Calculated properties

r²SCAN run on monoclinic HfO2, defect pair of S on the O site and Mg on the Hf site (SO–MgHf), charge state 0, at the O site coordinated by 3 Hf at 2.04–2.14 Å (remark: such values missed their lab check) finished: initial-state O 1s binding-energy shift from the perfect crystal (one atom 1.7 Å from the defect's centre) = 1.81 eV, initial-state O 1s binding-energy shift from the perfect crystal (one atom 2.2 Å from the defect's centre) = -0.30 eV, initial-state O 1s binding-energy shift from the perfect crystal (one atom 2.3 Å from the defect's centre) = -0.24 eV, initial-state O 1s binding-energy shift from the perfect crystal (one atom 2.8 Å from the defect's centre) = -0.27 eV, initial-state O 1s binding-energy shift from the perfect crystal (one atom 3.2 Å from the defect's centre, the 3rd highest in value of 3 sorts there) = -0.31 eV, initial-state O 1s binding-energy shift from the perfect crystal (one atom 3.2 Å from the defect's centre, the 2nd highest in value of 3 sorts there) = -0.19 eV
r²SCAN run on m-ZrO2, defect pair of Sr on the Zr site and Cl on the O site (SrZr–ClO), charge state -1, at the O site coordinated by 3 Zr at 2.05–2.16 Å (remark: such values missed their lab check) finished: initial-state O 1s binding-energy shift from the perfect crystal (mean over 2 atoms 2.3 Å from the defect's centre, the lower in value of 2 sorts there) = -0.54 eV, initial-state O 1s binding-energy shift from the perfect crystal (one atom 2.3 Å from the defect's centre, the higher in value of 2 sorts there) = -0.46 eV, initial-state O 1s binding-energy shift from the perfect crystal (one atom 2.8 Å from the defect's centre) = -0.71 eV, initial-state O 1s binding-energy shift from the perfect crystal (one atom 3.0 Å from the defect's centre) = -0.25 eV, initial-state O 1s binding-energy shift from the perfect crystal (one atom 3.5 Å from the defect's centre, the 3rd highest in value of 3 sorts there) = -0.61 eV, initial-state O 1s binding-energy shift from the perfect crystal (one atom 3.5 Å from the defect's centre, the 2nd highest in value of 3 sorts there) = -0.53 eV